With HSE06, we obtain for a near-interface V_C for SiO$_{2}$ on polar-face 4H-SiC (model 3) (0.7 Å into the 4H-SiC from interface 2, the C face, (000-1), of 4H-SiC against SiO2, at a site bonded to 4 Si) (remark: one site in one model; this method missed its lab check) an isotropic part of the 29Si hyperfine tensor at the atom with the largest spin, charge state +1 of -357.8 MHz.
With HSE06, we obtain for an O vacancy near the interface of HfSiO4 on Si(001) (7.4 Å into the amorphous HfSiO4 from interface 2, the lower (001) face of Si against HfSiO4, at a site bonded to 1 Hf + 1 Si) (remark: one site in one model; this method missed its lab check) an isotropic part of the 29Si hyperfine tensor at the atom with the largest spin, charge state +1 of -995.5 MHz.
Calculations on a Si vacancy near the interface between SiO$_{2}$ and relaxed Si$_{0.25}$Ge$_{0.75}$(001) (0.2 Å into the amorphous SiO2 from interface 1, at a site bonded to 2 O + 2 Si) with HSE06 (remark: one site in one model; the defect moves or rebonds away from this site; this method missed its lab check) yield an isotropic part of the 29Si hyperfine tensor at the atom with the largest spin, charge state -1 of -275.4 MHz.
Calculations on a Si vacancy near the interface of SiO2 on Si0.75Ge0.25(110) strained to Si (8.5 Å into the Si0.75Ge0.25 from interface 2, at a site bonded to 1 Ge + 3 Si) with HSE06 (remark: one site in one model; this method missed its lab check) yield an isotropic part of the 29Si hyperfine tensor at the atom with the largest spin, charge state +1 of -271.1 MHz.
Calculations on Se_N at an interfacial N dangling bond with Ga2Al back-bonds in Si$_{3}$N$_{4}$ on the polar faces of Al$_{0.25}$Ga$_{0.75}$N (1.1 Å into the Al0.25Ga0.75N from interface 2, the N face, (000-1), of Al0.25Ga0.75N against Si3N4) with HSE06 (remark: one site in one model; this method missed its lab check) yield an isotropic part of the 29Si hyperfine tensor at the atom with the largest spin, charge state -1 of -854.0 MHz.
With HSE06, we obtain for V_Ge near the interface of HfO$_{2}$ over SiO$_{2}$ on Si$_{0.5}$Ge$_{0.5}$(001) biaxially strained to Si (1.7 Å into the Si0.5Ge0.5 from interface 1, the upper (001) face of Si0.5Ge0.5 against SiO2, at a site bonded to 4 Si) (remark: one site in one model; the defect moves or rebonds away from this site; this method missed its lab check) an isotropic part of the 29Si hyperfine tensor at the atom with the largest spin, charge state +1 of -256.7 MHz.
Calculations on a V_N–2F complex near the Si$_{2}$N$_{2}$O/Si(001) interface (0.2 Å into the Si from interface 1) with HSE06 (remark: one site in one model; this method missed its lab check) yield an isotropic part of the 29Si hyperfine tensor at the atom with the largest spin, charge state +2 of -260.8 MHz.